Computed values

elemental silicon (Si), (B_Si–In_Si) defect complex, spin state with total moment 0 μB for defect charge 0 and 1 μB for defect charge -1
functional: DD-r2SCAN
remark: the spin is unsure; such barriers missed their lab check, and real ones can be far lower
Marcus barrier for electron capture in charge state 0: 1.87 eV
hole capture barrier from Marcus theory (initial charge state -1): 0.03 eV

m-hafnium(IV) oxide, As_O, O site, CN = 3 (Hf), d_avg = 2.08 Å, M = 0 μB (q = +1), 1 μB (q = 0)
functional: HSE06
remark: it has rearranged away from the named sites; one charge is never the lowest (negative U); such barriers missed their lab check, and real ones can be far lower
Marcus barrier for electron capture in charge state +1: 0.02 eV

beta-trisilicon tetranitride (space group P6₃/m), Se_N, at the N site with 3 Si neighbors (average distance 1.74 Å), spin moment 0 μB in the -1 charge state and 1 μB in the -2 charge state, with the -1 charge state in a metastable structure
functional: r2SCAN
remark: it has rearranged away from the named sites; one charge is never the lowest (negative U); such barriers missed their lab check, and real ones can be far lower
Marcus barrier for electron capture in charge state -1: 0.02 eV
hole capture barrier from Marcus theory (initial charge state -2): 1.39 eV

alpha-quartz silicon(IV) oxide, As_Si, spin state with total moment 0 μB for defect charge +1 and 1 μB for defect charge 0
functional: DD-r2SCAN
remark: one charge is never the lowest (negative U); other motions may carry the capture; such barriers missed their lab check, and real ones can be far lower
Marcus barrier for electron capture in charge state +1: 0.13 eV

β-gallium sesquioxide, Nᵢ, total magnetization (μB): 0 for q = +3, 1 for q = +2, metastable minimum for q = +3
functional: DD-r2SCAN
remark: the same atoms are lower as another defect; such barriers missed their lab check, and real ones can be far lower
Marcus barrier for electron capture in charge state +3: 0.67 eV

4H-carborundum, (Ti_Si–V_C) defect complex, on a hexagonal C lattice site and a quasi-cubic Si lattice site, total spin moment 0 μB in the +2 charge state and 1 μB in the +1 charge state
functional: HSE06
remark: such barriers missed their lab check, and real ones can be far lower
Marcus barrier for electron capture in charge state +2: 1.90 eV
hole capture barrier Eb (classical, CCD, initial charge state q = +1): 0.11 eV
hole capture barrier from Marcus theory (initial charge state +1): 0.11 eV

gallium mononitride (GaN), Ge_N, total magnetization (μB): 0 for q = +5, 1 for q = +4, metastable minimum for q = +4
functional: HISS
remark: it has rearranged away from the named sites; the same atoms are lower as another defect; one charge is never the lowest (negative U); an unsure charge correction; the carrier changes its orbital on the way; such barriers missed their lab check, and real ones can be far lower
Marcus barrier for electron capture in charge state +5: 0.24 eV
hole capture barrier Eb (classical, CCD, initial charge state q = +4): 0.01 eV
hole capture barrier from Marcus theory (initial charge state +4): 0.01 eV